Sc3TiNiPt [Pmma] (2 + 2 superlattice) was studied in r²SCAN, where its ΔH_f equals -0.55 eV per atom. Within HSEsol, Cu4SnGeS6 [P1, triclinic] (superlattice with a 2 + 2 repeat) is found to have a theoretical band gap of 0.81 eV.